1. Al3O3N with an amorphous structure, one Kr atom, at one cell's bottleneck, in a ring of 5 Al, 3 N and 2 O atoms, centred 1.85 Å from the nearest atom of the undisturbed glass, closest contact Kr to Al 2.33 Å, at the transition state: r²SCAN+rVV10 (remark: a learned potential made the glass; bonds of the glass change; a lower path may be missing) Bader charge of Kr -0.14 e, largest displacement of an atom of the glass 1.01 Å, strain energy of the glass 3.11 eV